Simulation summary

1. trigonal Ta$_{2}$LiNaS$_{4}$ [P-3m1, trigonal]: r2SCAN computed band gap 0.79 eV
2. monoclinic Au$_{2}$Cu [C2/m, monoclinic]: EAM (force field) average volume per atom 15.3 A^3/atom
3. half-Heusler BiPtEr: HSEsol computed band gap 0.00 eV
4. rhombohedral Al$_{3}$AuZr$_{2}$ [R-3m, rhombohedral]: GAM electronic density of states near the Fermi level (within about 0.2 eV) 0.742 states/eV per atom